First-principles data

gas-phase formation of MoClI₃ and SiCl₃I from MoI₄ and SiCl₄ via ligand exchange; PBE0-D3(BJ)//ωB97X-D3(BJ) (remark: not checked against measurements); enthalpic barrier at 298 K from infinitely separated reactants along the triplet reaction path: 92.3 kJ/mol
monoclinic zirconium oxide, Rh_Zr defect, charge -3, atom: Rh with 4 O at 1.99 to 2.09 Å and 1 Zr at 2.72 Å, part of the defect; HSE06 ΔSCF on r²SCAN geometries (remark: such values missed their lab check, which had only other elements); Rh 3d core-level binding energy shift relative to substitutional Rh on the Zr site in charge state -1: -3.58 eV
reaction NiCp(NO)(g) + 12/5 SiH2Cl2(g) → NiSi(s) + 4/5 CpH(g) + 7/5 SiCl2(g) + CO(g) + 2 HCl(g) + NH3(g); CCSD(T) with measured sublimation enthalpies and rev-vdW-DF2's formation energy of the solid; enthalpy of reaction at 298 K: 0.39 eV
purple gold (AuAl₂) (Fm3̄m), Zn_Au defect; PBEsol on r²SCAN geometries (remark: not checked against measurements); dissolution energy of Zn with elemental bulk Zn and Au as reference states: 1.48 eV
the reaction CHCCHCHCHCCH* → CHCCHCHCHCC* + H* on Rh(100); optB88-vdW//rev-vdW-DF2 (remark: the same calculation in rev-vdW-DF2 missed its lab check); Ea from the adsorbed reactant: 0.94 eV
elemental silicon (Si), Bi_Si-Au_Si, most stable geometry for each charge state; DD-r²SCAN; P_min (q = -1, EF at VBM), lowest principal value of the elastic dipole tensor Pij (P > 0 for expansion): 6.4 eV; P2 (principal elastic dipole components ordered P1 ≤ P2 ≤ P3, positive = expansive), q = -1, EF = E_VBM: 13.0 eV; maximum eigenvalue of the elastic dipole tensor Pij for q = -1 and EF = E_VBM (positive = expansive): 15.4 eV
amorphous SiO₂ slab bearing 4.1 OH per square nanometer of surface, band of the antisymmetric C-H stretch of CH3 bonded to O (the higher in wavenumber of 2 such; 3 modes per cell) at the reacting site after the step O-H* + O-Hf(OMe)3* → (O)2Hf(OMe)2* + MeOH (earlier: Hf(OMe)4 monomer binds at O-H and loses OMe as MeOH), slab model with a cell area of 1.5 nm²; rev-vdW-DF2 (remark: not checked against measurements; one small patch, and a learned potential made the glass; the product may have lower forms); infrared intensity I⊥ (per cell, field perpendicular to the surface plane): 17 km/mol
vacuum-separated HfO₂ (110) slab containing 6 cation planes and constructed from the tetragonal structure (space group P42/nmc), indexing cell 3.6 Å × 3.6 Å × 5.2 Å, NH₃ uptake of 2 per 26 Å² per side; r²SCAN on r²SCAN+rVV10 geometries (remark: not checked against measurements; it may have no barrier to the lower form; only metastable); surface energy (mean of both faces, relative to the crystal and free NH3 at 0 K): 0.98 J/m^2; energy with respect to the bulk monoclinic (P21/c) phase and isolated NH₃ at 0 K: 412.7 meV per cation